Simulation summary

When Pd incorporated on the Co sublattice (PdCo) in TiCo (space group Pm-3m, cubic) (substitution level 1/16) is calculated with r²SCAN (remark: doubtful: it includes the strain energy of another functional's geometry), the substitution energy is 0.18 eV.

When Ru incorporated on the vanadium sublattice (Ru(V)) in C15 TaV2 (space group Fd-3m, cubic) (substitution level 1/16) is calculated with PET-OMat-S (machine-learned potential), the substitution energy is -1.38 eV.

When Mg substituting for Ti (site 1 of 2) in Ti2Ir2Co2GaAl (space group P-4m2) (1 in 8) is calculated with r²SCAN, the substitution energy is 1.51 eV.

We ran vdW-DF2 on As substituting for O (site 6 of 6) in Sr4Hf3ZrO12 (space group P-1) (1 in 24) (remark: doubtful: it includes the strain energy of another functional's geometry) and found that its substitution energy is 8.79 eV.

When Mn substituting for Rh in NbRh (space group P4/mmm) (1 in 16) is calculated with PBEsol (remark: doubtful), the substitution energy is 1.38 eV.

When Au incorporated on the Mg sublattice (AuMg) in MgYAl4 (space group P-3m1, trigonal) (substitution level 1/6) is calculated with PBEsol, the substitution energy is -0.13 eV.

When S incorporated on the Br sublattice (SBr) (site 1 of 2) in Sc4BBr3Cl2 (space group P-1, triclinic) (substitution level 1/9) is calculated with HSE06 (remark: doubtful: it includes the strain energy of another functional's geometry), the substitution energy is -0.27 eV.

When As incorporated on the Ru sublattice (AsRu) in CsCl-type TiRu (substitution level 1/16) is calculated with PBEsol, the substitution energy is 1.16 eV.

We ran PBEsol+D3 on F incorporated on the O sublattice (FO) (1-fold site) in BaH5O3Br (space group P4/nmm, tetragonal) (substitution level 1/12) (remark: doubtful: it includes the strain energy of another functional's geometry) and found that its substitution energy is 2.13 eV.

We ran PBEsol on Mg incorporated on the Sn sublattice (MgSn) in Pd5SnGe (space group P4/mmm, tetragonal) (substitution level 1/4) and found that its substitution energy is 0.06 eV.

We ran mBEEF on Mo incorporated on the Hf sublattice (MoHf) (site 3 of 5) in Hf5ZrC3N3 (space group P3m1, trigonal) (substitution level 1/15) (remark: doubtful: it includes the strain energy of another functional's geometry) and found that its substitution energy is 2.26 eV.

We ran PBEsol on Cu incorporated on the Zn sublattice (CuZn) in chalcopyrite-type zinc tin phosphide (substitution level 1/8) and found that its substitution energy is 0.75 eV.

When N incorporated on the S sublattice (NS) (site 2 of 2) in La8As3PS4 (space group R-3m, rhombohedral) (substitution level 1/8) is calculated with PBEsol, the substitution energy is 2.52 eV.

We ran mBEEF on Ta incorporated on the Zr sublattice (TaZr) (next to 6 Se) in Zr2TiS2Se4 (space group P3m1, trigonal) (substitution level 1/8) (remark: doubtful: it includes the strain energy of another functional's geometry) and found that its substitution energy is 2.30 eV.

When P incorporated on the S sublattice (PS) (site 2 of 3) in Zn6S3Se2Te (space group Cm, monoclinic) (substitution level 1/9) is calculated with PBEsol, the substitution energy is 1.86 eV.

We ran r²SCAN+rVV10 on Cd incorporated on the Ag sublattice (CdAg) (next to 8 Ag and 4 Ga) in Ag6GaSn (space group P4/mmm, tetragonal) (substitution level 1/24) (remark: doubtful: it includes the strain energy of another functional's geometry) and found that its substitution energy is -0.07 eV.

When Cr incorporated on the Mn sublattice (CrMn) in manganese ditelluride (MnTe2) (space group Cmcm, orthorhombic) (substitution level 1/8) is calculated with r²SCAN+rVV10 (remark: doubtful: it includes the strain energy of another functional's geometry), the substitution energy is 0.45 eV.

We ran PET-MAD-S 1.6 (machine-learned potential) on Pt substituting for B in wurtzite BP (space group P63mc) (1 in 36) and found that its substitution energy is 3.20 eV.

We ran LDA on Si incorporated on the Mo sublattice (SiMo) in MoAl5 (space group C2/c, monoclinic) (substitution level 1/6) (remark: doubtful: it includes the strain energy of another functional's geometry) and found that its substitution energy is 3.14 eV.

We ran LDA on Cl incorporated on the S sublattice (ClS) (next to 2 Cd and 2 Zn) in Mg2CdZn3S6 (space group Cm, monoclinic) (substitution level 1/12) (remark: doubtful: it includes the strain energy of another functional's geometry) and found that its substitution energy is 1.35 eV.

When Ta incorporated on the Yb sublattice (TaYb) in YbOs2 (space group P63/mmc, hexagonal) (substitution level 1/12) is calculated with HSE06, the substitution energy is -0.64 eV.

We ran HSE06 on Co incorporated on the Cu sublattice (CoCu) (next to 8 In and 2 Ni) in NiAgCu2In8 (space group C222, orthorhombic) (substitution level 1/6) (remark: doubtful: it includes the strain energy of another functional's geometry) and found that its substitution energy is 0.85 eV.

We ran r²SCAN on Bi substituting for Ca in CaPdF4 (space group I4/mcm) (1 in 4) and found that its substitution energy is 5.92 eV.

When Cl incorporated on the N sublattice (ClN) (next to 2 Hf, 2 Ta and 2 Zr) in HfZr3Ta2N6 (space group Cm, monoclinic) (substitution level 1/18) is calculated with r²SCAN+rVV10 (remark: doubtful: it includes the strain energy of another functional's geometry), the substitution energy is 4.88 eV.

When In substituting for Mg in BaMgAl3 (space group I-4m2) (1 in 9) is calculated with r²SCAN, the substitution energy is -0.58 eV.

We ran PBEsol on Te incorporated on the S sublattice (TeS) (next to 1 Cu and 3 Ti) in Cu2Ti3CrS8 (space group R-3m, rhombohedral) (substitution level 1/16) (remark: not the ground state) and found that its substitution energy is 1.66 eV.

When Si incorporated on the Cu sublattice (SiCu) in L10 AuCu (substitution level 1/16) is calculated with r²SCAN+SOC, the substitution energy is 0.63 eV.

When Al incorporated on the Ge sublattice (AlGe) (site 3 of 3) in Sr2PtCu3Ge4 (space group C222, orthorhombic) (substitution level 1/12) is calculated with PBEsol, the substitution energy is 0.20 eV.

When Zr substituting for Ti (site 2 of 2) in Al4Ti3C6 (space group R-3m) (1 in 12) is calculated with HSE06, the substitution energy is -0.07 eV.

When Cr incorporated on the Si sublattice (CrSi) (site 1 of 2) in diplatinum silicide (Pt2Si) (space group P31m, trigonal) (substitution level 1/9) is calculated with r²SCAN (remark: doubtful), the substitution energy is 2.37 eV.

When Ag incorporated on the Ru sublattice (AgRu) in YRuIrB2 (space group I-4m2, tetragonal) (substitution level 1/5) is calculated with r²SCAN, the substitution energy is 2.37 eV.

We ran r²SCAN on I incorporated on the Te sublattice (ITe) (site 3 of 4) in TaMo3S4Te4 (space group Pm, monoclinic) (substitution level 1/8) (remark: doubtful: it includes the strain energy of another functional's geometry) and found that its substitution energy is -0.24 eV.